According to DFT (r2SCAN), Ba2RhZn3 [Fmmm] has a width of hyperbolic range of 0.00 eV and a mean interband ε2 from 800 to 2500 nm of 28.
According to r2SCAN+U, V2FeO4 [C2/c] has an effective density of valence states at 300 K of 2.4e+20 per cm³, a distance to the next valence band of its spin of 0.00 eV and a distance to the valence top of the other spin of 1.69 eV.
According to DFT (r2SCAN), Co3VSc2 [P6_3/mmc] has a colour CIELAB (L*) of 80, a colour CIELAB (a*) of 3, a colour CIELAB (b*) of -2 and a colour CIELAB (C*) of 3.
According to DFT (r2SCAN), Ta2Pd3Pt4 [C2/m] has a theoretical band gap with spin-orbit coupling of 0.00 eV.
At the r2SCAN+U level, Ni3NaO6 [C2/m] shows a nearest neighbours (Ni–O) of 1.84 Å and a nearest neighbours (Na–O) of 2.38 Å.
At the DFT (r2SCAN) level, ZnSc2YN [P4/mmm] (remark: metallic, and in good metals electrons carry most of the heat) shows a bulk over shear modulus of 1.38, a longitudinal sound speed of 6.58 km/s, a transverse sound speed of 3.99 km/s, a mean sound speed of 4.41 km/s, a Debye temperature of 497 K and a minimum lattice thermal conductivity of 1.2 W/(m K).
At the r2SCAN+rVV10 level, C10H14N8O2 [P-1] shows an energy above hull of 188 meV/atom, a cohesive energy of 4.70 eV/atom and a density of 1.62 g/cm³.
According to DFT (r2SCAN), BaZr4N6 [Cmcm] has a volume of 13.9 Å³/atom.
According to DFT (r2SCAN), In5CoHf [P4/mmm] has a net magnetic moment of 0.00 μB/atom.
According to DFT (r2SCAN), GaZnSc [P6_3mc] has a nearest neighbours (Zn–Ga) of 2.52 Å and a nearest neighbours (Sc–Zn) of 2.81 Å.
According to DFT (r2SCAN), ScCa4S5 [I4/mmm] has a colour CIELAB (L*) of 40, a colour CIELAB (a*) of -2, a colour CIELAB (b*) of -7 and a colour CIELAB (C*) of 7.
According to hybrid DFT (HSE06), K3PbIn3Br8 [R-3m] has a theoretical band gap of 3.33 eV.
According to DFT (r2SCAN), Pb8ZnB6O18 [R-3] has a quadrupole coupling size (B) of 2.58 MHz and a highest NQR line (B) of 1.29 MHz.
At the DFT (r2SCAN) level, PtIr2Cr [P4/mmm] shows a site moments (Cr) of 2.58 μB, a site moments (Ir) of -0.27 μB and a site moments (Pt) of -0.11 μB.
At the hybrid DFT (HSE06) level, NbBO4 [I-4] shows a theoretical band gap of 6.07 eV.
At the DFT (r2SCAN) level, PtTmP [P-6m2] shows a unscreened plasma energy of free electrons of 4.47 eV, a least unscreened plasma energy over polarisations of 4.40 eV, a lowest plasmon of 16.56 eV, a sunlight absorbed by an opaque piece of 53 %, a daylight through a 10 nm film of 35 % and a width of hyperbolic range of 0.00 eV.